DFT results

1. amorphous InGaZnO4 (cooled at 3 K/ps), O atom (bonded to 1 In, 1 Ga and 1 Zn; 2.79 Å from the defect) at an O vacancy holding two H (charge +2; as one H on metal and a hydroxyl; the missing O was bonded to 1 In, 1 Ga and 2 Zn; nearest metals Ga at 1.9 Å, Zn at 2.1 Å, Zn at 2.5 Å, In at 2.6 Å and Ga at 3.5 Å): r2SCAN meta-GGA (remark: such values missed their lab check; a learned potential made the glass; includes a lasting rearrangement of the glass) ¹⁷O QCC (C_Q) 5.24 MHz, EFG asymmetry parameter η 0.79